Calculated properties

Ba₂Zn₄In₃Sn [No. 115], aluminum substitutional on zinc (site 2 of 3), site fraction 1/16 by HSE06 → substitution energy E_sub -0.07 eV
Sr4Bi2Sb [I-42d], Sn substituting for Sb, 1 in 4 by PET-OMAD-S (machine-learned potential) → substitution energy E_sub 1.32 eV
HfTi₂In [No. 123], zinc substitutional on indium, site fraction 1/8 by GGA-PBEsol → substitution energy E_sub 0.29 eV
CdHg₂ZnTe₄ [No. 111], gallium substitutional on zinc, site fraction 1/4 by HSE06 (remark: doubtful: it includes the strain energy of another functional's geometry) → substitution energy E_sub 0.89 eV
La₂Ru₂CGe₂ [No. 12], calcium substitutional on lanthanum, site fraction 1/8 by HSE06 → substitution energy E_sub 0.94 eV
Zr₂Br₅Cl [No. 38], niobium substitutional on zirconium, site fraction 1/8 by r²SCAN+rVV10 (remark: doubtful: it includes the strain energy of another functional's geometry) → substitution energy E_sub 2.62 eV
Ca₂Pt₃PdAl₄ [No. 115], iridium substitutional on platinum (4-fold site), site fraction 1/12 by HSE06 (remark: doubtful: it includes the strain energy of another functional's geometry) → substitution energy E_sub 0.59 eV
Hg₁₀SSeTe₈ [No. 1], bismuth substitutional on tellurium (site 7 of 8), site fraction 1/16 by LDA (remark: doubtful: it includes the strain energy of another functional's geometry) → substitution energy E_sub 1.02 eV
Zr₄GaGe₇ [No. 5], zinc substitutional on gallium, site fraction 1/4 by LDA (remark: doubtful: it includes the strain energy of another functional's geometry) → substitution energy E_sub 0.44 eV
LiUO₃ [No. 161], mercury substitutional on lithium, site fraction 1/8 by MACE-MPA-0 (machine-learned potential) → substitution energy E_sub 4.16 eV
SiS₂ [No. 14], chromium substitutional on silicon, site fraction 1/12 by rVV10 → substitution energy E_sub 0.98 eV
Pt4S4Se3Te [Pm], Cl substituting for S (site 3 of 4), 1 in 8 by PET-OMat-S (machine-learned potential) (remark: doubtful: it includes the strain energy of another functional's geometry) → substitution energy E_sub 0.11 eV
LaTaO₄ [No. 36], scandium substitutional on tantalum, site fraction 1/4 by HSE06 → substitution energy E_sub 4.22 eV
MgCdZn₂S₄ [No. 121], chlorine substitutional on sulfur, site fraction 1/20 by MACE-MPA-0 (machine-learned potential) → substitution energy E_sub -0.12 eV
Sc₃As₂Se [No. 12], tin substitutional on arsenic, site fraction 1/10 by GGA-PBEsol → substitution energy E_sub 2.02 eV
Fe2NiGa [I4/mmm], Hg substituting for Ga, 1 in 9 by r²SCAN (remark: doubtful: it includes the strain energy of another functional's geometry) → substitution energy E_sub 1.91 eV
HfZr3S6 [C2/m], Se substituting for S (site 2 of 2), 1 in 18 by r²SCAN (remark: doubtful: the cells may differ in a second way, such as a distortion that only some of them made, so their differences needn't come from the stated change) → substitution energy E_sub 0.44 eV
Cd₃Tl₂Sb₃ [No. 2], phosphorus substitutional on antimony (next to 3 Cd and 1 Sb), site fraction 1/12 by HSE06 (remark: doubtful: it includes the strain energy of another functional's geometry) → substitution energy E_sub 0.26 eV
Sr₄IrO₆ [No. 167], cadmium substitutional on iridium, site fraction 1/4 by HSE06 (remark: doubtful: it includes the strain energy of another functional's geometry) → substitution energy E_sub 1.45 eV
WMo₉Ge₄Si₂ [No. 1], aluminum substitutional on silicon (next to 10 Mo), site fraction 1/4 by GGA-PBEsol → substitution energy E_sub 0.61 eV
CaRuZn [No. 12], lanthanum substitutional on calcium, site fraction 1/12 by r²SCAN → substitution energy E_sub -0.19 eV
Co3N [P6322], F substituting for N, 1 in 6 by r²SCAN (remark: doubtful) → substitution energy E_sub -1.19 eV
ZrTi3V8 [P3m1], Ta substituting for Ti (next to 1 Ti, 12 V and 3 Zr), 1 in 9 by HSE06 → substitution energy E_sub -0.89 eV
Mg2PN3 [Cmc21], Co substituting for P, 1 in 6 by LDA (remark: doubtful: it includes the strain energy of another functional's geometry) → substitution energy E_sub 5.11 eV
LaAuCuGa2 [Cmme], Zn substituting for Au, 1 in 6 by r²SCAN → substitution energy E_sub 0.26 eV
YPdSn [No. 157], nickel substitutional on palladium (next to 6 Sn and 3 Y), site fraction 1/9 by r²SCAN+rVV10 → substitution energy E_sub 0.71 eV
Mg₄La₂RhAg [No. 38], yttrium substitutional on lanthanum (13-fold site), site fraction 1/8 by mBEEF (remark: doubtful: it includes the strain energy of another functional's geometry) → substitution energy E_sub 0.05 eV
VRh [No. 123], zirconium substitutional on vanadium, site fraction 1/16 by vdW-DF3-opt2 → substitution energy E_sub -0.47 eV
Mg₂RuCoSb₂ [No. 15], iron substitutional on cobalt, site fraction 1/4 by BEEF-vdW (remark: doubtful: it includes the strain energy of another functional's geometry) → substitution energy E_sub 0.43 eV
HfCo₄Ge₆ [No. 121], antimony substitutional on germanium (site 1 of 2), site fraction 1/18 by GAM (remark: doubtful: it includes the strain energy of another functional's geometry) → substitution energy E_sub 1.15 eV
Y₈CGe₃Te₄ [No. 166], antimony substitutional on germanium, site fraction 1/6 by GGA-PBEsol → substitution energy E_sub -0.52 eV
La7Zr [Fm-3m], Ca substituting for La (next to 12 La), 1 in 28 by GGA-PBEsol (remark: doubtful) → substitution energy E_sub 0.33 eV